Pb6SSe5 (Cm, no. 8) by DFT (PBE) → hole mass (harmonic mean over directions) 0.266 m_e
Sn3HfS2Se6 (P3m1, no. 156), -0.8% biaxial strain in the (0001) plane by DFT (LDA) → hole mass (harmonic mean over directions) 0.478 m_e, energy relative to the unstrained cell 1.385 meV/atom, mean in-plane stress, positive in tension -1.153 GPa
potassium lanthanum titanium oxide (KLaTi2O6) (Pmm2, no. 25), on the lattice of KLaHf2O6 by DFT (r2SCAN) → hole mass (harmonic mean over directions) 1.607 m_e
CsCl-type TlI (Pm-3m, no. 221) by MS2 (remark: doubtful) → hole mass (harmonic mean over directions) 0.342 m_e
aluminum gallium oxide (AlGa3O6) (R3, no. 146), +1% biaxial strain in the (0001) plane by DFT (PBE) → hole mass (harmonic mean over directions) 1.644 m_e, energy relative to the unstrained cell 2.758 meV/atom, mean in-plane stress, positive in tension 4.467 GPa
SiO2 (I4/mmm, no. 139) by PBE+D3 (remark: doubtful) → hole mass (harmonic mean over directions) 1.677 m_e
SrAl2ZrO6 (R32) by revTPSS (remark: doubtful) → hole mass (harmonic mean over directions) 1.880 m_e
CaLi2GeO4 (I-42m, no. 121), -1% biaxial strain in the (001) plane by r2SCAN+rVV10 → hole mass (harmonic mean over directions) 2.463 m_e, energy relative to the unstrained cell 1.360 meV/atom, mean in-plane stress, positive in tension -2.032 GPa
Sn2GeSiO8 (Pmmm, no. 47), +1.6% uniaxial strain along [100] by vdW-DF-C09 → hole mass (harmonic mean over directions) 1.626 m_e
MoSeTe (R3m, no. 160) by optB88-vdW → hole mass (harmonic mean over directions) 1.160 m_e
kappa-Ga2O3 (Pna2_1, no. 33) by r2SCAN+SOC (remark: doubtful) → hole mass (harmonic mean over directions) 1.820 m_e
AlGaB2N4 (Cm, no. 8), -3% biaxial strain in the (100) plane by r2SCAN+D3(BJ) → hole mass (harmonic mean over directions) 0.740 m_e, energy relative to the unstrained cell 30.82 meV/atom, mean in-plane stress, positive in tension -20.65 GPa
indium gallium phosphide (InGa4P5) (I-4, no. 82), on the lattice of InGa4As5 by DFT (PBE) → hole mass (harmonic mean over directions) 0.129 m_e
Ge5Si11 (Pm), +0.5% biaxial strain in the (001) plane by PBE+rVV10L → hole mass (harmonic mean over directions) 0.169 m_e
SnSi5C6 (P31m, no. 157) by DFT (PBE) → hole mass (harmonic mean over directions) 0.654 m_e
elpasolite Cs2NaYF6 (Fm-3m) by revPBE (remark: doubtful) → hole mass (harmonic mean over directions) 6.323 m_e